Computed values

When the zinc thorium nitride ZnThN2 (R-3m) is calculated with r²SCAN+rVV10, the static dielectric constant is 15.9. When NbSCl (F-43m) is calculated with vdW-DF-cx, the density is 4.42 g/cm3 and the electronic density of states at the Fermi level N(E_F) is 0.729 per eV per atom. We ran r²SCAN+rVV10 on the lithium palladium antimonide LiPdSb (F-43m) and found that its cell volume per atom is 19.1 Å3/atom. When the indium titanium niobium nitride InTiNbN4 (Ima2) is calculated with r2SCAN, the E_f is -0.83 eV per atom.